DFT results

| Crystal | Symmetry | Case | Functional | Remark | Result | measured |
|---|---|---|---|---|---|---|
| orthorhombic TiNbCr₂N₄ | Pmm2, No. 25 | at 4.5 GPa | r2SCAN meta-GGA | - | volume 9 Å³ per atom | - |
| monoclinic Ag₃POSe₃ | Cm, No. 8 | - | mBEEF | doubtful: it includes the strain energy of another functional's geometry | E_f -0.4 eV/atom | - |
| UCoGa5 | P4/mmm | - | PBEsol+SOC | - | density of electronic states g(E) within roughly 0.2 eV on either side of the Fermi level 0.833 states/eV per atom | - |
| tetragonal Ba₂Au₃Sn₄As | P4̄m2, No. 115 | - | r2SCAN+SOC | - | E_f -0.6 eV/atom | - |
| MgAg2SiTe4 | I-42m | - | r2SCAN meta-GGA | - | volume 31 Å³ per atom | - |
| orthorhombic HfV₂Ta₆C₆ | Immm, No. 71 | -3.6% biaxial strain in the (010) plane | r2SCAN meta-GGA | doubtful: the average over energy may be far from the value at the Fermi level itself, and can even change the other way | density of electronic states g(E) within roughly 0.4 eV on either side of the Fermi level 0.413 states/eV per atom | - |
| rhombohedral Sr₄RhAg₃ | R3̄m, No. 166 | - | HSE06 hybrid DFT | - | E_f -0.2 eV/atom | - |
| triclinic SnAu₂F₈ | P1̄, No. 2 | - | SevenNet-l3i5+D3(BJ) (machine-learned potential) | - | lowest optical phonon frequency at Γ (imaginary shown as negative) 45.80 cm-1 | - |
| tetragonal ordered TiTaTe₀.₂₅Se₀.₇₅ | I4mm, No. 107 | - | r2SCAN+D3(BJ) | - | aggregate shear-wave velocity VS 2.262 km s⁻¹; ΘD (elastic) 279.4 K | - |
| rhombohedral GdOH | R3̄m, No. 166 | +3% biaxial strain in the (0001) plane | mTASK | - | largest single-site spin moment (m_max) 6.778 Bohr magnetons | - |
| monoclinic Ru₄Ag₂CuNi₅ | Cm, No. 8 | Cm order with 22% unlike pairs | r2SCAN+rVV10 | - | net magnetic moment μ 0.9 μB/atom | - |
| tetragonal Ca₂LaInSi | I4mm, No. 107 | - | r2SCAN+rVV10 | - | density of electronic states g(E) within roughly 0.2 eV on either side of the Fermi level 0.945 states/eV per atom | - |
| TlSrF3 | Pm-3m | on the lattice of TlYbF3 | DFT (PBEsol) | - | median of the optical transition energies 7.835 eV | - |
| monoclinic ordered Al₀.₂₅Ga₀.₇₅SnS | Pm, No. 6 | - | BEEF-vdW | doubtful: it includes the strain energy of another functional's geometry | E_f -0.4 eV/atom | - |
| monoclinic Ag₄CuNiSn₂ | Pm, No. 6 | -1% uniaxial strain along [100] | r2SCAN meta-GGA | - | computed energy band gap 0.0 eV | - |
| tetragonal CoInSn | P4mm, No. 99 | at 4 GPa | DFT-LDA | - | density of electronic states g(E) within roughly 0.2 eV on either side of the Fermi level 0.666 states/eV per atom; degree of spin polarisation around EF -20.11 %; largest single-site spin moment (m_max) 0.475 Bohr magnetons | - |
| Au2AlGaO4 | R-3m | - | GAM | - | total (electronic + ionic) dielectric constant 12 | - |
| A15 V₃Au | Pm3̄n, No. 223 | -1% uniaxial strain along [001] | r2SCAN meta-GGA | - | volumetric mass density 10.27 g/cm³; average nearest-neighbor distance ⟨dNN⟩ 2.478 Å; distance from gold to the closest atom in its first coordination shell 2.692 Å; distance from gold to the furthest atom in its first coordination sphere 2.711 Å; average lateral strain 0.237 % | - |
| Ag2SiSeTe2 | Cmc21 | - | TPSS | doubtful: it includes the strain energy of another functional's geometry | E_f -0.1 eV/atom | - |
| Hf4C2AsSe | P-6m2 | -2.25% biaxial strain in the (0001) plane, other dimensions held | DFT (PBEsol) | - | density of electronic states g(E) within roughly 0.2 eV on either side of the Fermi level 0.287 states/eV per atom; elastic strain energy 21.34 meV per atom; mean in-plane normal stress in the tension-positive convention -9.992 GPa | - |
| rhombohedral PbS | R3m, No. 160 | - | DFT (PBEsol) | - | CBM effective mass 0.84 mₑ | PbS (halite, Fm-3m): electron mass = 0.16 m_e |
| orthorhombic ordered Ta₀.₅Nb₀.₅NiSi | Pmn2₁, No. 31 | at 8 GPa | PET-MAD-S 1.6 (machine-learned potential) | - | volume 13 Å³ per atom | - |
| orthorhombic SrCa₄Bi₂O₂ | Pmm2, No. 25 | - | r2SCAN meta-GGA | - | computed lowest direct band-gap energy E_dir 0.889 eV | - |
| InSbSe4 | P2/c | - | HISS | doubtful: it includes the strain energy of another functional's geometry | energy relative to the ordered P2/m structure -89.02 meV per atom | - |